DFT results

BaCaTiO4 in Cmcm by r2SCAN => crystallographic density Dx 4.26 g/cc, energy above the convex hull of competing phases 51 meV/atom, cohesive energy per atom 6.18 eV atom⁻¹
CaZrNi4 in F-43m by r2SCAN => crystallographic density Dx 7.14 g/cc, energy above the convex hull of competing phases 111 meV/atom, cohesive energy per atom 4.62 eV atom⁻¹, N(EF) 0.39 per eV per atom
Mn3O4Zn in P2_1, No. 4 by r2SCAN => crystallographic density Dx 4.82 g/cc, energy above the convex hull of competing phases 17 meV/atom, cohesive energy per atom 4.63 eV atom⁻¹
K2NaO6Os in Fm-3m, No. 225 by r2SCAN => crystallographic density Dx 4.50 g/cc, energy above the convex hull of competing phases 86 meV/atom, cohesive energy per atom 4.17 eV atom⁻¹, N(EF) 0.62 per eV per atom
CoSn-type PbRh by r2SCAN => crystallographic density Dx 12.28 g/cc, energy above the convex hull of competing phases -25 meV/atom, cohesive energy per atom 4.28 eV atom⁻¹, N(EF) 0.32 per eV per atom
CaMg2P2 in P-3m1, No. 164, spin polarization neglected by r2SCAN => crystallographic density Dx 2.32 g/cc, cohesive energy per atom 3.60 eV atom⁻¹
Cl6PbPt in R-3m, No. 166 by r²SCAN+rVV10 => crystallographic density Dx 4.81 g/cc, energy above the convex hull of competing phases 70 meV/atom, cohesive energy per atom 3.07 eV atom⁻¹
As2CdSi in Pna2_1, No. 33 by r²SCAN+rVV10 => crystallographic density Dx 5.08 g/cc, energy above the convex hull of competing phases -44 meV/atom, cohesive energy per atom 3.25 eV atom⁻¹ [measured: As2CdSi (chalcopyrite, I-42d): density = 5.12 g/cm³ (X-ray density, X-ray diffraction)]